Relaxed structures from a DFT study of a Ga vacancy near the interface of HfO2 on GaN(0001)

They can include metastable forms and reference structures, such as a clean host or a free molecule. Learned potentials proposed many of the starting structures, and made any amorphous part.

A periodic cell (Ga149H8Hf72N150O146, charge +2, net moment 1 μB), relaxed in HSE06:
525
Lattice="11.037 11.47 0 -11.92 11.47 0 0.3635 -0.1144 23.3649" pbc="T T T"
N 5.352 14.868 0.045
N -2.538 2.611 0.053
N 2.572 4.007 0.132
N -0.523 4.738 0.136
N -6.591 6.411 0.142
N 4.878 6.405 0.127
N -1.206 7.871 0.097
N -10.489 10.265 0.107
N 1.005 10.264 0.129
N -5.19 11.906 0.088
N 6.285 11.895 0.076
N -2.972 14.075 0.097
N -6.151 14.885 0.104
N 2.13 15.46 0.101
N 1.39 18.501 0.141
N -1.667 19.348 0.082
N 0.58 1.621 0.151
N 1.859 7.05 0.239
N 7.008 8.638 0.22
N -4.465 8.651 0.21
N -7.31 9.358 0.225
N 4.172 9.354 0.217
N 0.135 13.071 0.199
N -0.944 16.195 0.16
N -3.465 5.659 0.273
N -2.141 10.935 0.341
N 9.336 10.934 0.309
N -8.266 12.472 0.323
N -3.915 17.115 0.287
N 3.235 12.463 0.373
Ga 0.56 8.448 0.735
Ga -2.639 9.08 0.725
Ga 3.937 16.052 0.709
Ga 0.108 19.907 0.699
Ga -3.093 20.554 0.719
Ga -0.766 2.929 0.791
Ga -3.917 3.802 0.762
Ga 4.372 4.593 0.754
Ga 1.241 5.268 0.82
Ga -1.642 6.118 0.842
Ga 5.843 10.086 0.846
Ga -8.686 10.612 0.754
Ga 2.809 10.611 0.772
Ga -3.429 12.32 0.81
Ga 8.048 12.323 0.774
Ga -1.183 14.384 0.839
Ga -4.378 15.269 0.797
Ga 0.818 16.734 0.802
Ga -2.088 17.586 0.829
Ga 3.587 7.643 0.944
Ga -5.626 10.093 0.854
Ga -6.532 13.118 0.852
Ga 4.963 13.111 0.855
Ga -9.678 13.695 0.901
Ga 1.81 13.684 0.901
Ga 3.098 19.085 0.908
Ga -4.84 6.875 0.954
Ga -11.815 11.411 0.963
Ga -0.327 11.401 0.994
Ga -5.29 18.334 0.964
N -3.903 3.823 2.737
N 0.521 8.399 2.733
N -2.583 9.137 2.732
N -8.749 10.673 2.747
N 8.025 12.231 2.74
N 4.003 16.051 2.708
N 0.064 19.864 2.703
N -3.044 20.605 2.723
N -0.803 3.007 2.78
N 4.427 4.586 2.758
N 1.345 5.303 2.773
N -1.69 6.105 2.801
N -5.647 9.981 2.803
N 5.823 9.978 2.802
N 2.734 10.679 2.765
N -3.451 12.236 2.771
N -6.547 13.015 2.791
N 4.943 13.021 2.791
N -9.651 13.732 2.836
N 1.826 13.739 2.836
N -1.249 14.476 2.804
N -4.354 15.288 2.772
N 0.908 16.792 2.764
N -2.156 17.574 2.787
N 3.128 19.097 2.827
N -4.81 6.866 2.853
N 6.648 6.856 2.87
N 3.576 7.63 2.862
N -0.37 11.421 2.894
N -0.82 22.888 2.862
Ga -2.582 2.534 3.389
Ga 2.678 4.061 3.443
Ga -0.39 4.793 3.443
Ga -3.458 5.59 3.421
Ga 1.788 7.08 3.395
Ga -1.242 7.901 3.396
Ga -4.336 8.672 3.415
Ga 7.125 8.668 3.418
Ga -7.421 9.424 3.4
Ga 4.055 9.434 3.417
Ga -10.501 10.142 3.411
Ga 0.99 10.151 3.43
Ga -2.163 10.915 3.418
Ga 9.307 10.912 3.4
Ga 6.269 11.748 3.419
Ga -5.213 11.752 3.432
Ga -8.311 12.45 3.407
Ga 3.173 12.464 3.4
Ga -3.025 14.011 3.425
Ga -6.135 14.806 3.403
Ga 5.358 14.814 3.382
Ga 2.254 15.54 3.399
Ga -0.844 16.277 3.416
Ga -3.912 17.061 3.447
Ga 4.447 17.809 3.42
Ga 1.345 18.579 3.401
Ga -1.703 19.366 3.384
Ga 0.499 1.744 3.451
Ga 4.876 6.34 3.467
Ga 0.063 13.225 3.469
N 5.363 14.785 5.339
N 0.493 1.734 5.392
N 2.677 4.052 5.416
N -0.376 4.798 5.421
N -3.461 5.591 5.37
N 4.862 6.364 5.429
N 1.793 7.042 5.357
N -1.219 7.89 5.383
N -4.319 8.649 5.375
N 7.11 8.64 5.382
N -7.422 9.398 5.358
N 4.025 9.408 5.376
N 0.968 10.159 5.39
N -2.145 10.925 5.377
N 9.314 10.911 5.358
N -5.219 11.712 5.377
N 6.246 11.701 5.366
N -8.315 12.444 5.359
N 3.161 12.474 5.355
N 0.052 13.232 5.412
N -3.034 14 5.391
N 8.44 13.98 5.352
N -6.137 14.779 5.363
N 2.258 15.544 5.359
N -0.847 16.288 5.382
N -3.944 17.064 5.407
N 4.474 17.825 5.365
N 1.363 18.579 5.364
N -1.719 19.347 5.358
N 0.509 21.614 5.369
Ga 2.266 2.235 5.986
Ga -0.837 3 6.005
Ga 4.449 4.561 6.01
Ga -1.695 6.103 5.986
Ga -4.794 6.869 5.993
Ga 6.635 6.872 6.032
Ga 3.504 7.642 5.972
Ga 0.565 8.363 5.984
Ga -2.555 9.145 6.029
Ga 8.876 9.14 6.021
Ga -5.658 9.915 5.992
Ga 5.789 9.919 5.999
Ga -8.758 10.655 5.987
Ga 2.727 10.702 6.003
Ga -0.377 11.434 5.997
Ga 11.085 11.411 5.988
Ga -3.455 12.203 6.016
Ga 8.009 12.191 6.002
Ga -6.554 12.978 5.985
Ga 4.932 12.99 5.962
Ga 1.832 13.751 5.976
Ga -1.271 14.512 6.037
Ga -4.371 15.268 6.014
Ga 7.134 15.272 5.981
Ga 4.031 16.045 5.978
Ga 0.92 16.801 6.005
Ga -2.166 17.571 6.015
Ga 3.137 19.091 5.984
Ga 0.039 19.842 6.015
Ga 1.37 5.312 6.163
N -1.698 6.106 7.94
N -5.64 9.892 7.943
N -8.759 10.623 7.935
N 11.076 11.402 7.944
N -6.539 12.96 7.934
N 4.945 12.975 7.905
N -9.645 13.634 7.934
N 1.828 13.755 7.922
N 7.147 15.268 7.935
N 4.039 16.042 7.92
N 3.132 19.075 7.946
N -0.87 2.939 7.963
N 4.44 4.56 7.957
N -4.794 6.872 7.955
N 6.533 6.874 8.005
N 3.245 7.731 7.968
N 0.83 8.329 7.975
N -2.473 9.115 7.995
N 8.854 9.128 7.984
N 5.751 9.895 7.955
N 2.729 10.734 7.956
N -0.362 11.436 7.958
N 7.994 12.147 7.959
N -3.439 12.172 7.971
N -1.268 14.508 8.014
N -4.379 15.252 7.975
N 0.907 16.795 7.976
N -2.206 17.557 7.982
N 0.017 19.828 7.98
N 1.325 5.141 8.18
Ga -0.506 4.731 8.539
Ga -8.294 12.399 8.538
Ga 3.181 12.519 8.539
Ga 5.364 14.756 8.517
Ga 2.276 15.53 8.537
Ga 0.505 1.697 8.578
Ga 2.737 3.911 8.56
Ga -3.475 5.596 8.567
Ga 4.728 6.345 8.633
N 1.963 7.723 8.618
Ga -4.298 8.645 8.614
Ga 7.081 8.657 8.63
Ga -7.412 9.376 8.573
Ga 4.005 9.464 8.633
Ga 0.991 10.229 8.591
Ga -2.102 10.916 8.645
Ga 9.333 10.899 8.642
Ga -5.219 11.673 8.578
Ga 6.224 11.675 8.585
Ga 0.089 13.228 8.592
Ga 8.405 13.924 8.572
Ga -3.046 13.963 8.587
Ga -6.155 14.747 8.589
Ga -0.862 16.315 8.643
Ga -3.993 17.06 8.582
Ga 4.468 17.82 8.575
Ga 1.367 18.577 8.59
Ga -1.759 19.328 8.648
Ga 0.493 21.622 8.563
Ga -1.156 7.818 8.651
Ga 1.367 5.394 10.348
N 5.371 14.731 10.439
N 0.538 1.737 10.55
N -0.462 4.844 10.548
N -3.494 5.586 10.515
N -7.431 9.389 10.522
N 0.95 10.175 10.52
N -5.216 11.658 10.522
N 6.242 11.663 10.534
N -8.283 12.437 10.461
N 3.195 12.488 10.462
N 8.438 13.935 10.54
N -6.184 14.745 10.536
N 2.321 15.509 10.473
N -4.007 17.044 10.53
N 4.445 17.819 10.539
N 0.487 21.64 10.507
N 2.713 4.038 10.567
N 4.759 6.342 10.587
N -1.219 7.846 10.597
N -4.33 8.665 10.566
N 7.081 8.681 10.574
N 3.991 9.39 10.59
N -2.084 10.926 10.609
N 9.367 10.917 10.615
N 0.123 13.233 10.566
N -3.052 13.94 10.559
N 1.349 18.568 10.573
N -1.768 19.315 10.616
N -0.85 16.321 10.664
Ga -0.813 3.02 11.041
Ga 7.106 15.249 11.03
Ga 2.335 2.215 11.113
Ga -4.805 6.882 11.113
Ga 6.604 6.901 11.082
Ga -8.766 10.669 11.078
Ga 2.71 10.745 11.111
Ga -6.531 12.934 11.146
Ga 4.954 12.978 11.148
Ga 1.926 13.75 11.135
Ga -1.265 14.486 11.073
Ga -4.409 15.23 11.053
Ga 4.088 16 11.113
Ga 1.01 16.735 11.121
Ga 0.006 19.879 11.091
Ga 0.438 8.493 11.233
Ga -5.696 9.918 11.242
Ga -3.48 12.119 11.176
Ga 7.99 12.132 11.177
Ga 3.123 19.106 11.156
Ga 4.438 4.518 11.314
Ga -1.78 6.094 11.297
Ga 3.574 7.662 11.308
Ga -2.581 9.145 11.318
Ga 8.853 9.143 11.338
Ga 5.769 9.947 11.3
Ga 11.133 11.43 11.268
Ga -0.336 11.463 11.271
Ga -2.284 17.564 11.317
O 1.704 6.949 11.411
O -0.885 2.813 12.896
O 6.396 6.951 12.917
H -2.549 9.183 12.872
H 8.841 9.212 12.894
O -8.842 10.797 12.901
O 2.547 11.044 12.887
O 4.923 12.803 12.943
O -1.334 14.235 12.918
O -4.431 15.1 12.921
O 7.09 15.16 12.893
O 4.402 15.714 12.937
O 1.641 16.701 12.927
O -5.025 6.869 12.956
O -6.474 12.718 12.957
O -9.406 13.426 12.967
O 2.069 13.888 13.029
O 2.963 19.289 13.041
O 0.165 20.011 12.97
O -2.202 6.226 13.083
O 0.616 8.754 13.064
O -5.819 9.885 13.101
O -11.509 11.531 13.142
O -0.072 11.591 13.129
O -3.59 12.03 13.097
O 7.886 12.106 13.106
O -2.826 17.594 13.097
O 3.466 7.826 13.166
O 5.695 9.96 13.157
O -7.27 15.888 13.176
Hf 1.57 7.146 13.851
Hf -3.115 13.898 13.9
Hf 8.389 13.96 13.908
Hf 1.146 18.466 13.867
Hf 0.723 2.053 13.96
Hf 0.258 13.435 14.002
Hf -5.288 16.697 13.997
Hf -4.968 5.103 14.076
Hf -6.309 8.007 14.128
Hf -7.97 12.289 14.064
Hf -10.297 10.117 14.235
Hf 3.523 12.335 14.177
Hf 5.24 8.153 14.253
Hf 2.946 15.797 14.325
Hf 1.264 10.287 14.383
O 1.615 3.726 14.629
O 0.052 5.999 14.55
Hf -4.58 11.016 14.631
O 4.323 17.503 14.609
Hf 7 11.134 14.704
O -0.441 17.407 14.655
O 5.054 6.238 14.817
O -4.641 8.952 14.948
Hf -1.966 6.139 15.007
O 6.946 9.02 15.014
O -2.883 15.528 15.034
Hf -2.413 17.648 15.026
O -2.585 4.148 15.058
Hf 3.937 4.486 15.171
O 3.136 10.509 15.196
O 1.467 12.311 15.154
O 1.054 14.883 15.233
O -1.081 1.905 15.317
O 2.557 6.041 15.292
O -8.658 10.712 15.321
O 1.504 8.334 15.428
O -1.465 13.288 15.358
O 2.016 17.353 15.412
O 1.043 19.733 15.427
O -6.339 11.752 15.514
O 5.177 11.915 15.544
O -4.178 13.139 15.518
O 7.333 13.191 15.528
O 3.554 14.035 15.467
O -3.966 6.367 15.6
O -10.513 12.539 15.552
O -7.943 13.796 15.576
O -5.998 15.487 15.646
O -4.376 17.627 15.594
O -0.138 10.182 15.816
O 5.629 15.585 15.775
O -0.572 21.586 15.75
O -2.934 10.654 15.876
O 8.672 10.792 15.875
O -7.241 8.431 15.99
Hf 0.842 4.84 16.141
O 4.336 8.469 16.161
O -2.168 19.404 16.191
O -1.734 7.852 16.305
Hf 0.285 16.42 16.358
Hf 10.658 11.783 16.64
Hf -3.668 8.742 16.651
Hf 8.007 8.998 16.69
Hf -1.253 11.633 16.672
Hf -5.905 13.593 16.702
Hf 5.611 13.723 16.715
O -1.227 5.074 16.8
Hf -7.334 10.35 16.84
Hf -2.029 3.089 16.904
Hf 4.272 10.475 16.871
Hf -2.547 14.612 16.883
O -1.915 16.751 16.861
O 2.66 4.204 16.979
Hf 2.975 7.215 16.966
Hf 2.559 18.599 16.975
O -5.245 10.107 17.11
O 6.325 10.229 17.124
Hf 2.082 13.683 17.064
Hf -0.394 20.059 17.133
O 0.303 3.203 17.228
O 4.588 5.689 17.153
Hf 0.044 8.61 17.185
Hf -9.433 13.544 17.157
O 0.832 6.524 17.34
O 4.219 17.324 17.275
Hf -4.786 5.463 17.378
O 1.98 15.818 17.413
Hf -5.233 16.952 17.42
O 0.377 12.695 17.523
O -4.416 14.962 17.488
O 0.371 18.108 17.462
O 7.16 14.925 17.578
O 3.102 11.997 17.728
O -0.562 15.11 17.663
O 7.003 7.505 17.849
O -8.298 11.939 17.818
O 1.695 20.404 17.822
O -4.702 7.502 17.925
O 2.05 8.898 17.874
O 1.056 0.915 18.026
O -2.138 12.921 18.019
O 9.516 12.9 18.008
O 4.004 14.314 18.117
O -1.252 21.643 18.138
O -0.86 10.215 18.176
O -7.488 14.234 18.179
O -5.702 12.372 18.343
O 5.65 12.371 18.325
O -2.945 5.983 18.624
Hf -1.01 5.796 18.737
O -3.272 9.492 18.657
O 8.233 9.593 18.694
Hf 3.765 4.669 18.794
O -7.018 9.829 18.843
O 4.463 9.841 18.836
Hf 3.425 16.229 18.79
Hf -1.581 17.025 18.892
O -3.544 17.201 18.856
O 3.102 6.686 18.964
O 2.671 18.21 19.043
O -0.618 7.739 19.096
Hf -5.059 10.526 19.123
O -1.538 19.055 19.111
Hf 0.114 2.296 19.195
Hf 6.413 10.575 19.177
Hf -0.402 13.695 19.197
O 5.489 16.349 19.228
O -6.13 16.351 19.227
O 2.075 3.205 19.287
O 1.686 14.129 19.326
O -1.262 3.843 19.354
Hf 3.899 12.623 19.62
Hf -3.694 7.569 19.748
Hf -8.59 8.905 19.712
Hf 2.898 8.9 19.716
Hf -7.493 12.54 19.673
O -1.872 15.14 19.681
Hf -3.964 19.068 19.693
Hf -1.802 10.411 19.945
Hf 9.714 10.516 19.906
O -0.494 11.991 20.309
O -0.114 0.636 20.412
O 6.492 8.912 20.43
O 2.369 10.685 20.362
O -3.495 11.586 20.424
O 7.938 11.66 20.397
O -5.046 8.932 20.487
O -9.009 10.675 20.474
O -6.114 11.493 20.745
O 5.307 11.536 20.738
O -6.313 13.938 20.726
O 5.154 13.97 20.673
O 0.967 16.557 20.736
O 0.928 19.322 20.815
O -1.402 5.928 20.93
O -2.364 8.606 20.884
O 3.51 16.17 20.939
O 3.899 4.698 20.964
O 1.35 5.271 21.043
O 1.5 7.946 20.964
O -2.833 20.249 20.981
O -7.471 7.902 21.134
O 4.096 7.897 21.065
O -9.042 13.033 21.126
Hf -5.754 15.863 21.136
Hf 5.726 15.862 21.145
O -1.827 17.347 21.08
O -0.668 21.327 21.134
O 0.165 2.941 21.225
O -4.611 6.444 21.209
O 7.559 14.918 21.194
O -5.001 17.922 21.179
Hf -0.518 7.801 21.29
O -0.318 9.836 21.283
O 2.543 12.932 21.339
O -0.235 14.303 21.297
O -3.98 14.879 21.291
Hf -1.067 19.298 21.274
Hf 1.704 14.787 21.424
Hf 2.208 17.892 21.444
Hf 2.127 3.441 21.467
Hf -4.74 12.783 21.491
Hf 6.69 12.804 21.488
Hf -1.471 3.997 21.57
Hf 2.752 6.479 21.603
Hf -10.453 11.411 21.594
Hf 1.027 11.384 21.61
Hf -1.911 15.377 21.706
Hf -5.727 8.041 22.121
Hf 5.839 8.021 22.059
H -3.21 5.788 22.651
H -1.673 10.838 22.697
H 9.783 10.828 22.663
H 3.535 12.45 22.721
H -7.933 12.462 22.674
H -3.663 17.228 22.662
